Calculated properties

According to the RPA on formation and cohesion (on r2SCAN's orbitals), cubic Ba2O6TeZn (Fm-3m) has a RPA-calculated E_form of -2.28 eV atom⁻¹ and a cohesive energy in the random-phase approximation of 4.44 eV atom⁻¹.